Computed values

Formula  Space group  Case  Method  Result
Aurivillius-phase SrBi2Ta2O9  Cmc21, orthorhombic  phosphorus dopant on a bismuth site  DFT (r2SCAN)  QTAIM charge of the P atom with the defect in the +2 charge state 3.88 e; QTAIM charge of the P atom with the defect in the 0 charge state 3.88 e
clean GaN(000-1)-(2×2) with Ga adatoms  -  neutral P atom on N's site, surface supercell of 1.05 nm²  r2SCAN+rVV10  Bader charge of the P atom (in the top atomic layer (a site that bears an adatom)) -1.02 e; Bader charge of the P atom (in the top atomic layer (a threefold site)) -0.90 e; Bader partial charge on phosphorus in the 3rd atomic layer -1.09 e; q(P), Bader, 5th atomic layer -1.10 e
MgZnO2  Pmc21, orthorhombic  phosphorus dopant on a zinc site, alloy with ordered site occupancies  DFT (r2SCAN)  QTAIM charge of the P atom with the defect in the +3 charge state 3.88 e; QTAIM charge of the P atom with the defect in the +1 charge state 2.31 e